crystal, space group, case, functional, remark, result
S2V, No. 186, -, HSE06+D3(BJ), not the ground state; doubtful, electronic density of states near the Fermi level (within about 0.2 eV) 0.515 states/eV per atom
La2AsTe, R-3m, +1% biaxial strain in the (11-20) plane, r²SCAN, -, electronic density of states near the Fermi level (within about 0.2 eV) 0.446 states/eV per atom; Fermi-surface average of vF 5.301 10⁵ m/s; energy difference ΔE with respect to the unstrained lattice 2.276 meV atom⁻¹; half-trace of the in-plane stress tensor (compression negative) 1.132 GPa
beta-AlLi, -, -, HSE12, "doubtful: the k-mesh, or the interpolation on it, may be too coarse", electronic density of states near the Fermi level (within about 0.2 eV) 0.100 states/eV per atom
Ni2W, No. 71, -, r²SCAN, -, "electronic density of states near the Fermi level (within about 0.2 eV) 0.567 states/eV per atom; Fermi-surface average of vF 4.351 10⁵ m/s; Drude plasma energy ħω_p averaged over directions 5.293 eV; product of resistivity and electron mean free path, averaged over directions 9.193 10⁻¹⁶ Ω m²"
hexagonal close-packed Zr, -, [11-20]–[0001] shear strain: +4.5%, HSE06, -, electronic density of states near the Fermi level (within about 0.2 eV) 0.627 states/eV per atom; Fermi-surface average of vF 4.644 10⁵ m/s
AlMo, No. 194, -, PBEsol, -, electronic density of states near the Fermi level (within about 0.2 eV) 0.658 states/eV per atom; Fermi-surface average of vF 5.751 10⁵ m/s
PtCu, P4mm, -, r²SCAN, -, "electronic density of states near the Fermi level (within about 0.2 eV) 0.784 states/eV per atom; Drude plasma energy ħω_p averaged over directions 6.499 eV; free-carrier plasma energy in the ab plane 7.115 eV; Drude plasma energy ħω_p along the c axis 5.048 eV; product of resistivity and electron mean free path, averaged over directions 7.898 10⁻¹⁶ Ω m²; basal-plane resistivity scaling figure of merit (ρ0λ) 6.518 10⁻¹⁶ Ω m²"
Hf2Pd2LiAg, Amm2, -, PBEsol, -, electronic density of states near the Fermi level (within about 0.2 eV) 0.382 states/eV per atom; arithmetic mean of the Voigt and Reuss shear moduli 50.83 GPa; E_VRH 134.9 GPa; Poisson's ratio from the Hill-averaged bulk and shear moduli 0.328; vL (polycrystal) 4.196 km/s; vt (polycrystal) 2.125 km/s